[SevenNet-0 (machine-learned potential)] monoclinic Sc₆Zr₂O in C2/m (remark: doubtful: it relaxed to a cell whose proportions differ from the given one's by over 8%): formation energy = -0.62 eV/atom
[PBEsol+DMFT] tetragonal Ba₂TmCu₃O₆ in P4/mmm, (101) surface plane, 3.6 Å film: largest lasting moment of a d shell in the paramagnet = 0.000 μB, largest instantaneous moment of a d shell = 0.232 μB, mass enhancement of the quasiparticles = 1.000
[OFR2] triclinic Ga₄Al₃AsSb₆ in P1, point defect Va_Ga⁰ (site 4 of 4), 42-atom cell (remark: doubtful: the moment doesn't fit the electron count, so bands are partly filled on this k-mesh): net spin moment of the cell = 1.223 μB, largest spin moment on one atom = 0.114 μB
[vdW-DF-cx] rhombohedral Zr₃N in R3̄c (remark: doubtful: it includes the strain energy of another functional's geometry): formation energy = -1.13 eV/atom
[Stillinger-Weber (force field)] Hg3ZnS4 in Cm: shear modulus (Hill average) = 21.78 GPa, Young's modulus (Hill average) = 59.10 GPa, Poisson's ratio (Hill average) = 0.357, longitudinal speed of sound in a polycrystal = 3.749 km/s, transverse speed of sound in a polycrystal = 1.768 km/s, elastic Debye temperature = 206.2 K
[r2SCAN] YNiGe in Pnma, La substituting for Y, 1 in 8: lattice constant a = 7.009 Å, lattice constant b = 4.235 Å, lattice constant c = 7.258 Å, mean distance from the doped site to its 16 nearest neighbours = 3.223 Å, change in volume per atom = 1.842 %
[MACE-MPA-0 (machine-learned potential)] tetragonal AcOBr in P4/nmm, (100) surface plane, 8.5 Å film: surface energy = 0.59 J/m2
[r2SCAN] tetragonal RbMnP in P4/nmm: volume = 28.0 Å³/atom
[PBEsol+DMFT] rhombohedral TiMn₂Co₆As₆ in R3̄: largest lasting moment of a d shell in the paramagnet = 3.526 μB, largest instantaneous moment of a d shell = 3.684 μB
[AM05] tetragonal Zr₂CoNiGe₂ in P4̄m2: density of states within about 0.4 eV of the Fermi level = 0.725 states/eV per atom, spin polarisation near the Fermi level = -2.55 %, largest spin moment on one atom = 0.301 μB
[HSE06+D3(BJ)] SrCdSbBr in R-3m, neutral Cd interstitial, 32-atom cell, from the pure elements (remark: doubtful: it includes the strain energy of another functional's geometry): formation energy = 1.64 eV
[optB88-vdW] Pt2S2SeTe in Cm, Bi substituting for Pt (next to 1 S, 2 Se and 3 Te), 1 in 12: density of states within about 0.4 eV of the Fermi level = 0.231 states/eV per atom
[PET-OMat-S+D3(BJ) (machine-learned potential)] chalcopyrite ZnSnN2 in I-42d, (110) surface, 8.4 Å film: surface energy = 1.81 J/m2
[BEEF-vdW] trigonal Mg₆RhAg₂ in P3̄m1, (0001) surface plane, 8.7 Å film (remark: doubtful: it includes the strain energy of another functional's geometry): surface energy = 0.92 J/m2
[optPBE-vdW] monoclinic CaMnF₆ in C2/m, (100) surface plane, 7.8 Å film: largest spin moment on one atom = 2.645 μB
[HISS] orthorhombic ordered In₀.₄Ga₀.₆As₀.₄Sb₀.₆ in Imm2: calculated band gap = 0.58 eV
[vdW-DF] orthorhombic CoPt₃ in Pmmm, (110) surface plane, 8.8 Å film: work function = 5.34 eV
[HISS] orthorhombic La₃Ni₂Ge₂ in Immm: calculated band gap = 0.00 eV
[PBEsol] WMo₂O₈, point defect Va_O⁰ (2-fold site) in a sheet, 33-atom cell: density of states within about 0.4 eV of the Fermi level = 0.285 states/eV per atom
[SevenNet-l3i5 (machine-learned potential)] rhombohedral Mg₄Pt₂Ag in R3̄m, point defect Cu_Ag, 1 in 4: substitution energy = 0.24 eV
[r2SCAN] tetragonal HfTiGe in I4/mmm, point defect Bᵢ⁰, 30-atom cell: density of states within about 0.4 eV of the Fermi level = 0.688 states/eV per atom
[HSE06] tetragonal SnSi₄CGe₄ in I4̄m2, point defect P_C, 1 in 5: density of states within about 0.4 eV of the Fermi level = 0.109 states/eV per atom
[r²SCAN+SOC] trigonal V₂W₃CN₄ in P3m1: density of states within about 0.4 eV of the Fermi level = 0.364 states/eV per atom
[PBEsol] Ra2ZnTeO6 in Fm-3m, Ga substituting for Zn, 1 in 4: substitution energy = -0.52 eV